Calculated properties

Compound  Symmetry  System  Theory  Remark  Result
orthorhombic Sb2Se3  Pnma  P on Sb's site, on the 4c site with 6 Se neighbours at a mean 2.95 Å  DD-RSH-CAM  a charge may not be stable  (0/2−) transition level below the conduction band 0.09 eV
bixbyite Y$_{2}$O$_{3}$  -  silicon atom occupying an yttrium lattice site ($\mathrm{Si_{Y}}$), 6-fold O-coordinated Y site, mean distance 2.28 Å, total magnetic moment 1 μB for q = +2 and 0 μB for q = +1  DFT-HSE06  -  (2+/+) double donor level above the valence band 0.69 eV; (2+/+) double donor level below the conduction band 4.96 eV